{"formula": "copper dialuminide", "sg": "I4/mcm", "case": "zinc atoms randomly occupying aluminum lattice sites, 24.8 defects per 100 lattice sites, i.e. 37% of the Al sublattice, static lattice, directionally averaged", "xc": "PBEsol + Kubo-Greenwood", "residual resistivity ρ_0 [μΩ·cm]": 9.5, "ratio of residual resistivity ρ_0 to defect content [μΩ cm per % of sites]": 0.38}
{"formula": "TiSi2", "sg": "Fddd", "case": "randomly placed W atoms on Ti sites, 2.9 per 100 lattice sites, or 9% of the Ti sites, atoms at rest, averaged over directions", "xc": "r²SCAN + Kubo-Greenwood on PBEsol geometries", "remark": "the extrapolation to zero broadening is over 20% unsure", "residual resistivity ρ_0 [μΩ·cm]": 16.5, "ratio of residual resistivity ρ_0 to defect content [μΩ cm per % of sites]": 5.8}
{"formula": "nickel monosilicide", "sg": "Pnma", "case": "molybdenum atoms randomly occupying nickel lattice sites, 12.0 defects per 100 lattice sites, i.e. 24% of the Ni sublattice, static lattice, directionally averaged", "xc": "LDA + Kubo-Greenwood on PBEsol geometries", "remark": "a cell changed shape, which a film might not allow", "residual resistivity ρ_0 [μΩ·cm]": 206, "ratio of residual resistivity ρ_0 to defect content [μΩ cm per % of sites]": 17}
{"formula": "rhodium aluminide", "sg": "Pm-3m", "case": "magnesium atoms randomly occupying aluminum lattice sites, 25.0 defects per 100 lattice sites, i.e. 50% of the Al sublattice, static lattice, directionally averaged", "xc": "LDA + Kubo-Greenwood on PBEsol geometries", "remark": "the extrapolation to zero broadening is over 20% unsure", "residual resistivity ρ_0 [μΩ·cm]": 7.4, "ratio of residual resistivity ρ_0 to defect content [μΩ cm per % of sites]": 0.30}
{"formula": "scandium trialuminide", "sg": "Pm-3m", "case": "randomly distributed B interstitials, concentration of 5.8 per 100 host sites, no thermal vibrations, isotropic average", "xc": "LDA + Kubo-Greenwood on PBEsol geometries", "remark": "not checked against measurements", "residual resistivity ρ_0 [μΩ·cm]": 48.5, "ratio of residual resistivity ρ_0 to defect content [μΩ cm per % of sites]": 8.4}
{"formula": "tantalum", "sg": "Im-3m", "case": "iridium atoms randomly occupying tantalum lattice sites, concentration of 3.0 per 100 host sites, no thermal vibrations, isotropic average", "xc": "LDA + Kubo-Greenwood on PBEsol geometries", "residual resistivity ρ_0 [μΩ·cm]": 6.7, "ratio of residual resistivity ρ_0 to defect content [μΩ cm per % of sites]": 2.2}
{"formula": "nickel monoaluminide", "sg": "Pm-3m", "case": "fluorine atoms randomly occupying nickel lattice sites, 2.8 defects per 100 lattice sites, i.e. 6% of the Ni sublattice, static lattice, directionally averaged", "xc": "PBEsol + Kubo-Greenwood", "remark": "many defects may have changed form on relaxing", "residual resistivity ρ_0 [μΩ·cm]": 29.2, "ratio of residual resistivity ρ_0 to defect content [μΩ cm per % of sites]": 10}